r2SCAN gives Va_Cd× in CdGa₂O₄ (P-42m) (28-atom cell) a net spin magnetization integrated over the cell of 2 μ_B and a maximum local spin moment of 0.444 μ_B.

PBEsol predicts that Ca_Nb in cubic double perovskite Sr₂AlNbO₆ (1 in 4) (remark: doubtful: the moment doesn't fit the electron count, so bands are partly filled on this k-mesh) has a net spin magnetization integrated over the cell of 2.778 μ_B and a maximum local spin moment of 0.230 μ_B.

PBEsol predicts that Va_O× (site 1 of 2) in Ba₂CuBiO₆ (I4/mmm) (40-atom cell) (remark: doubtful) has a net spin magnetization integrated over the cell of 0.370 μ_B and a maximum local spin moment of 0.153 μ_B.

r2SCAN gives P_Cu in 2H delafossite CuAlO₂ (1 in 8) (remark: doubtful: the moment doesn't fit the electron count, so bands are partly filled on this k-mesh) a net spin magnetization integrated over the cell of 0.875 μ_B and a maximum local spin moment of 0.176 μ_B.